DFT results

U2SbAsSe2 (P21/m), 2 + 2 superlattice
functional: r2SCAN meta-GGA
magnetization M: 0.9 μB per atom

ordered MnCo₂Si₀.₅Ge₀.₅ (P4/mmm), periodic 1/1 multilayer
functional: DFT (PBEsol)
magnetization M: 1.2 μB per atom